DFT results

MgZn5CdS7 (space group Cm) by DFT-PBEsol -> softest optical mode frequency at q = 0 (negative if unstable) 41.74 1/cm